Crystal, Symmetry, Case, Theory, Theoretical maximum bandgap in the neighbourhood of the Fermi energy [eV], Theoretical E_LUMO − E_HOMO [eV]
Li2InGaSe4, I-4, "Si on the Ga site (Si(Ga)), substitution level 1/5", HSE06, 2.740, 0.000